Calculations on the (100) surface of orthorhombic cadmium selenide (Pmmn, No. 59) (10.8 Å film) with HSE06 hybrid DFT yield an EA of 4.17 eV. As measured, CdSe (hexagonal, P63mc) has an electron affinity of 4.95 eV.

With HSE06 hybrid DFT, we obtain for CoPdNi3 (Cm) (remark: doubtful: it includes the strain energy of another functional's geometry) a heat of formation of -0.15 eV/atom.

Calculations on a (110) film of CrZn4 (about 13 Å thick ({210} on the underlying cubic axes), with Ag for the outermost Zn) with GGA-PBEsol yield an E_vac − EF of 4.29 eV.

Calculations on a bismuth atom occupying an arsenic lattice site (Bi(As)) (next to 3 Pd and 6 Zr) in trigonal ZrPdAs (P31m, No. 157) (1 in 9) with rVV10 (remark: doubtful: the average over energy may be far from the value at the Fermi level itself, and can even change the other way) yield a N(E) within ~0.4 eV of EF of 0.604 states/eV per atom.

With HISS, we obtain for a (110) film of Y4PtIn3 (about 10 Å thick (on the ordered crystal's own axes)) (remark: doubtful: this k-mesh is coarse for a metal) an E_vac − EF of 3.53 eV.

Calculations on the (11-20) surface of rhombohedral CaLa2Ir (R-3m, No. 166) (4.1 Å film) with GGA-PBEsol yield a N(E) within ~0.2 eV of EF of 1.203 states/eV per atom.

Calculations on rhombohedral Co2Ni2Cu3 (R-3m, No. 166) with EAM (force field) (remark: without LO-TO splitting) yield a highest Γ-point phonon frequency of 308 1/cm.

Calculations on the (010) surface of monoclinic ordered Cd0.4Hg0.6S0.2Te0.8 (Cm, No. 8) (4.5 Å film) with GGA-PBEsol yield a surface energy σ of 0.18 J/m2.

Calculations on the neutral mercury vacancy (V(Hg)) (site 1 of 2) in monoclinic ordered Mg0.2Cd0.4Hg0.4Te (Cm, No. 8) (30-atom cell, from the pure elements) with PET-OMat-S (machine-learned potential) yield a defect formation energy of 1.72 eV.

With HSE12s, we obtain for the (11-20) surface of rhombohedral IrRh2Ni2Al5 (R3m, No. 160) (4.2 Å film) an E_vac − EF of 4.89 eV.

With PET-OMat-S (machine-learned potential), we obtain for the neutral silicon vacancy (V(Si)) in orthorhombic Cu2FeSiSe4 (Fmm2, No. 42) (32-atom cell, from the pure elements) a defect formation energy of 1.27 eV.

Calculations on monoclinic AlB3PSbAs2 (Cm, No. 8) with optPBE-vdW (remark: doubtful: it includes the strain energy of another functional's geometry) yield a mixing enthalpy with respect to Pm AlB3PAs3 and Pm AlB3PSb3 of -3.735 meV atom⁻¹.